First-principles data

Within PBE+D3(BJ), CsCl-type MgAg (remark: without LO-TO splitting) is found to have a highest optical phonon frequency at Γ of 218 cm-1.
wurtzite ZnS (+1.5% biaxial strain in the (0001) plane) was studied in DFT-LDA, where its lowest optical-branch frequency at the BZ center (negative for an imaginary mode) equals 70.17 cm-1.
hexagonal LaIr3B2 in P6/mmm was studied in GGA-PBEsol (remark: doubtful), where its direction-averaged Drude plasma frequency equals 3.948 eV and its free-carrier plasma energy in the c direction equals 4.739 eV.
2H-SnS2 in P-3m1 was studied in DFT-LDA, where its hole effective mass (harmonic mean over directions) equals 0.621 m₀.
Within GGA-PBEsol, hexagonal close-packed Y is found to have a mean Fermi speed of 2.774 10⁵ m/s, a direction-averaged Drude plasma frequency of 4.183 eV, an unscreened plasma energy in the basal plane of 3.513 eV, a free-carrier plasma energy in the c direction of 5.274 eV, a ρ × λ (directional average) of 9.813 10⁻¹⁶ Ω m² and an in-plane ρλ product of 14.01 10⁻¹⁶ Ω m².
monoclinic ordered CdSe0.25S0.75 in Cm was studied in GGA-PBEsol, where its average distance d_avg from Se to the 4 nearest atoms equals 2.614 Å and its average distance d_avg from S to the 4 nearest atoms equals 2.535 Å.
As measured, Pt3In (Pm-3m) has a density of 18.33 g/cm³ (yixunite, given as specific gravity) and a = 3.99 Å (Cu3Au type). Cu3Au-type Pt3In was studied in GGA-PBEsol, where its density equals 18.26 g/cm³, its mean nearest-neighbor separation equals 2.823 Å, its lattice parameter a equals 3.993 Å and its mean bond length between the Pt site and its 12 nearest neighbours equals 2.823 Å.
Within DFT-LDA, cubic LaN2 in Fm-3m is found to have a density of states within about 0.2 eV of the Fermi energy of 1.350 states/eV per atom and a mean Fermi speed of 3.205 10⁵ m/s.